Computed values

With r2SCAN+rVV10, we obtain for glassy Hf0.52Si0.28Ta0.2Ox (remark: a learned potential made the glass) a mass density of 6.851 g/cm³, a Young's modulus of 98.8 GPa, an average coordination number of the cations of 5.36, an average bond distance of 1.964 Å and a formation energy per atom of -3.33 eV/atom.

With r2SCAN, we obtain for glassy Hf-Al-O-N (cation ratio Hf:Al = 90:10, N/(N+O) = 0.33) (remark: a learned potential made the glass) a static dielectric constant of 21.1.

With r2SCAN, we obtain for glassy Si0.51Al0.37Zr0.12Ox (remark: a learned potential made the glass) a static dielectric constant of 6.60.

With r2SCAN+rVV10, we obtain for glassy InAlMgOx (In:Al:Mg = 78:13:9) (remark: a learned potential made the glass) a mass density of 6.182 g/cm³, a Young's modulus of 110 GPa, an average coordination number of the cations of 5.39, an average bond distance of 2.109 Å and a formation energy per atom of -2.05 eV/atom.

Calculations on amorphous Si62Y38 oxide with r2SCAN with HSE06's shift (remark: a learned potential made the glass) yield a calculated optical gap E_opt from Tauc extrapolation of 6.44 eV and a n at 633 nm of 1.689.

Calculations on glassy In0.3Zn0.28Al0.22Mg0.2Ox with r2SCAN (remark: a learned potential made the glass) yield a static dielectric constant of 12.4.

With r2SCAN, we obtain for glassy indium tin zinc oxide (In0.54Sn0.26Zn0.2O1.53) (remark: a learned potential made the glass) a static dielectric constant of 15.6.

With r2SCAN, we obtain for amorphous Si81B12Al7 oxynitride with 23% N (remark: a learned potential made the glass) a static dielectric constant of 4.69.

With a learned potential, we obtain for glassy Si-La-O-N (cation ratio Si:La = 95:5, N/(N+O) = 0.16) a mass density of 2.604 g/cm³, a number of atoms per unit volume of 71.20 atoms/nm³ and an average coordination number of the cations of 4.121.

Calculations on melt-quenched amorphous Ni–Si (83 at.% Ni and 17 at.% Si) with r2SCAN (remark: a learned potential made the glass) yield a mass density of 8.269 g/cm³, a mean coordination number of 12.2, an average bond distance of 2.463 Å and a formation energy per atom of -0.172 eV/atom.

With r2SCAN with HSE06's shift, we obtain for glassy Zn0.75W0.13In0.12Ox (remark: a learned potential made the glass) a n at 633 nm of 2.070.

With r2SCAN with HSE06's shift, we obtain for amorphous Ge24Te40Se36 (remark: a learned potential made the glass) a n at 1550 nm of 3.270.

Calculations on amorphous Sb21As20In14Se45 with r2SCAN (remark: a learned potential made the glass) yield a static dielectric constant of 23.5.

Calculations on glassy As–Sb–Te (22 at.% As, 40 at.% Sb and 38 at.% Te) with r2SCAN+rVV10 (remark: a learned potential made the glass) yield a mass density of 5.784 g/cm³, a Young's modulus of 22.8 GPa, a mean coordination number of 2.77, an average bond distance of 2.800 Å and a formation energy per atom of 0.0626 eV/atom.

With r2SCAN with HSE06's shift, we obtain for glassy AlMgPOx (Al:Mg:P = 78:13:9) (remark: a learned potential made the glass) a calculated optical gap E_opt from Tauc extrapolation of 5.56 eV and a n at 633 nm of 1.640.

With r2SCAN, we obtain for glassy ZnAlOx (Zn:Al = 79:21) (remark: a learned potential made the glass) a static dielectric constant of 10.9.